[RPBE] Al (Fm-3m, no. 225), under [211] uniaxial tensile stress (remark: the same calculation in r2SCAN missed its lab check; in r2SCAN an instability sets in before the peak): ideal tensile strength (first peak of the true stress) = 6.53 GPa
[PBE0-D3(BJ) on r2SCAN+rVV10 geometries] amorphous Si2N2O, one Kr atom (remark: not checked against measurements; a learned potential made the glass): barrier to permeation (highest point of the easiest path through the glass, relative to the free gas, median over 5 cells) = 6.20 eV
[LDA on r2SCAN+rVV10 geometries] freestanding anatase (I41/amd) TiO2 (100) slab with 8 cation layers, lateral cell dimensions optimized, as-cut areas used, no adsorbates (remark: not checked against measurements): surface energy (mean of both faces) = 0.86 J/m2, magnitude of the difference between its faces' vacuum levels = 0.00 eV
[CCSD(T)//ωB97X-D3(BJ)] loss of O⁻ from SbOBr3 on gas-phase electron attachment to leave neutral SbBr3 (remark: not checked against measurements): thermochemical threshold energy at 0 K = 1.14 eV
[PBEsol on HSE06 geometries] alpha-quartz SiO2 (P3221), C on Si's site next to Ga on Si's site, charge 0, spin 1/2, about C1 symmetry: net spin on all the C atoms = 0.00 electrons, net spin on all the Ga atoms = 0.00 electrons, net spin on all the O atoms = 1.00 electrons, net spin on all the Si atoms = -0.01 electrons
[BEEF-vdW on rescaled rev-vdW-DF2 geometries] substitutional C at the Si site 5.4 Å below the Sc-terminated ScSi(010) surface, axes c < a < b (remark: the same calculation in rev-vdW-DF2 missed its lab check on pure metals; run without spin, though it may be magnetic): substitution energy (C taken from gaseous CH4 minus 2 H2, Si returned to solid Si) = 3.30 eV
[transition-state theory on r2SCAN+rVV10] bare Ru(0001) surface, tris(dimethylamino)silane adsorbed on a full inhibitor layer of aniline (bound by aniline → C6H6N* + ½ H2; 1.9 per nm²), less one molecule per cell,, supercell area 1.57 nm², p_gas = 10 Pa (remark: not checked against measurements; with estimated vibrations): log10 of the equilibrium fractional coverage by the intact molecule, ignoring reactions (250 °C) = -3.6
[RPBE//rev-vdW-DF2] the reaction Ni(dmap)* → Ni(CH3N(CH3)CH2C(CH3)O)* + H* on Ni/Si-terminated NiSi(111), dmap: 1-dimethylamino-2-propoxide (remark: this method puts whole depositions too far uphill): reaction energy (each species adsorbed separately) = 0.54 eV
[r2SCAN+rVV10] wurtzite ZnO with Li on 4.17% of the cation sites and Sc on 4.17% of the cation sites, stress-free, one quasi-random Zn44Li2Sc2O48 cell, single domain (remark: not checked against measurements): piezoelectric constant e33 = 1.41 C/m², piezoelectric constant e31 = -0.66 C/m², piezoelectric constant e15 = -0.50 C/m², piezoelectric constant e31,f of a clamped film = -1.46 C/m²
[scalar-relativistic ωB97M-V] isolated neutral Ca–Cd atom pair, lowest-lying state found, measured from the free-atom dissociation limit (remark: not checked against measurements): interaction energy (1.2 Å apart) = 64.81 eV, interaction energy (1.3 Å apart) = 44.97 eV, interaction energy (1.4 Å apart) = 31.62 eV, interaction energy (1.5 Å apart) = 22.60 eV, interaction energy (1.6 Å apart) = 16.46 eV, interaction energy (1.8 Å apart) = 9.227 eV
[scalar-relativistic MP2] isolated neutral C–Cl atom pair, lowest-lying state found, measured from the free-atom dissociation limit (remark: not checked against measurements): interaction energy (0.35 Å apart) = 734.0 eV, interaction energy (0.4 Å apart) = 523.3 eV, interaction energy (0.45 Å apart) = 385.0 eV, interaction energy (0.5 Å apart) = 292.0 eV, interaction energy (0.6 Å apart) = 180.7 eV, interaction energy (0.7 Å apart) = 114.6 eV
[DFT-r2SCAN] A-La2O3, Zr on the La site (Zr_La), total spin moment of 0 μB in the +1 charge state and 1 μB in the 0 charge state, with a metastable structure in the +1 charge state (remark: the host also self-traps holes; such barriers missed their lab check, and real ones can be far lower): classical capture barrier from the configuration-coordinate curves (hole capture at charge 0) = 2.20 eV